DFT results

| crystal | symmetry | system | method | ionisation energy [eV] |
|---|---|---|---|---|
| ZnTiF6 | R-3 | (11-20) surface, 13.3 Å film | DFT-LDA | 8.99 |